Computed values

α-Al2O3 (space group R-3c), Cl on O's site next to Ga on Al's site, in its lowest form at each charge
functional: DD-r²SCAN
remark: the supercell may bias an open shell's anisotropy; not checked against measurements
slope of the formation energy with tensile biaxial strain in the (001) plane (charge +2, Fermi level at the valence band top): -273 meV/%
slope of the formation energy with tensile strain under uniaxial stress along [100] (charge +2, Fermi level at the valence band top, minimum over orientations): -122 meV/%
slope of the formation energy with tensile strain under uniaxial stress along [100] (charge +2, Fermi level at the valence band top, maximum over orientations): -64 meV/%